Computed values

crystal; symmetry; case; method; remark; result; measured
hexagonal LiFe₆Ge₆ (lithium iron germanide); P6/mmm; -; DFT-r2SCAN; -; volume 13.6 Å³ per atom; -
cubic In₃AlSb₄ (indium aluminum antimonide); P4̄3m; -; Meep, on r2SCAN+rVV10 with the gap of HSE06; -; "wire-grid extinction ratio at 193 nm 11.1 dB; wire-grid transmittance at 193 nm 29 %"; -
monoclinic WCl₄ (tungsten chloride); C2/m; -; DFT-HSE06; -; theoretical band gap 1.07 eV; -
tetragonal Ag₂BaGeS₄; I4̄2m; -; r2SCAN+rVV10; -; theoretical band gap 0.98 eV; band gap = 2.02 eV (tetragonal)
trigonal Y₃Te₂S; P3̄m1; -; r2SCAN+rVV10; -; volume 26.1 Å³ per atom; -
monoclinic KAgHfTe₃ (potassium silver hafnium telluride); P2₁/m; -; DFT-r2SCAN; -; volume 31.4 Å³ per atom; -
B19 IrW; Pmma; -; DFT-r2SCAN; -; "shear modulus 197 GPa; Young's modulus 499 GPa"; -
monoclinic CsAgSe₂O₈; C2/m; -; Boltzmann equation in r2SCAN; -; "share of the lattice thermal conductivity that is tunnelling between modes at 300 K by the Boltzmann equation in r2SCAN 22.00 %; ratio of the best direction's lattice thermal conductivity to the worst's at 300 K by the Boltzmann equation in r2SCAN 6.01; lattice thermal conductivity in its worst direction at 300 K by the Boltzmann equation in r2SCAN 0.40 W/(m K); mean width of the phonons, as a share of their frequency, at 300 K by the Boltzmann equation in r2SCAN 6.10 %; mean lattice thermal conductivity at 300 K by the Boltzmann equation in r2SCAN 1.19 W/(m K)"; -
Ta4C3; C2/m; (201) surface; DFT-r2SCAN; -; work function 3.74 eV; -
monoclinic MgHg₂Te₃ (magnesium mercury telluride); Cc; -; r2SCAN+rVV10; -; "electrons' distance to the next band at their edge 0.93 eV; holes' least distance to the next band, among the states near their edge 0.00 eV; hole mass in the lightest direction 0.52 mₑ; hole mass in the heaviest direction 0.73 mₑ; distance from the holes' edge to the other spin's 0.00 eV; holes' distance to the next band at their edge 0.01 eV"; -
monoclinic In₆Se₇ (indium selenide); P2₁/m; -; DFT-HSE06; -; net moment 0.00 μB per atom; -
TiIr3Al2; P4/mmm; -; DFT-r2SCAN; -; "ratio of the second-greatest to the greatest of the three principal plasma energies 0.85; share of sunlight that a flat surface absorbs 47 %; transmittance of daylight through a film 10 nm thick 26 %; plasmonic quality −ε1/ε2 at 633 nm 0.00; reflectance at 633 nm 52 %; contrast of the reflectance between polarisations at 633 nm 19 points"; -
orthorhombic AlCuSeS; I2₁2₁2₁; -; r2SCAN+rVV10; -; "shear modulus 34 GPa; Young's modulus 90 GPa"; -
cubic Sr₃As₄O₁₂; Im3̄m; -; DFT-r2SCAN; -; bulk modulus 169 GPa; -
monoclinic Sr₃AsP; P2₁/c; -; DFT-r2SCAN; -; energy of formation -1.28 eV per atom; -
layered Ti₃Li₂O₇; -; (110) surface plane; r2SCAN+rVV10; -; surface energy 0.99 J/m²; -
hexagonal Ti₂Ge (titanium germanide); P6₃/mmc; -; r2SCAN+rVV10; -; "shear modulus 86 GPa; Young's modulus 214 GPa"; -
La4Pb2O; I4/mmm; -; DFT-r2SCAN; -; bulk modulus 60 GPa; -
tetragonal CaAl₂SnAs₄ (calcium aluminum tin arsenide); I4̄2m; -; DFT-HSE06; -; theoretical least direct gap 1.72 eV; -
monoclinic RuFeLaSrO₆; Pc; (012) surface plane; DFT-r2SCAN; may be polar; surface energy 1.38 J/m²; -
tetragonal ScTiN₂ (scandium titanium nitride); I4₁/amd; -; DFT-r2SCAN; -; net moment 0.00 μB per atom; -
monoclinic Y₆Pt₂C (yttrium platinum carbide); C2/m; (401) surface plane; DFT-r2SCAN; -; work function 3.16 eV; -
MgIn2S4; Fd-3m; -; HSE06 with spin-orbit coupling where it matters, over all directions; -; mean electron mass 0.40 electron masses; -
Tl2MnCl4; I4/mmm; -; Meep, on r2SCAN+rVV10 with the gap of HSE06; -; "wire-grid extinction ratio at 365 nm 0.0 dB; wire-grid transmittance at 365 nm 96 %"; -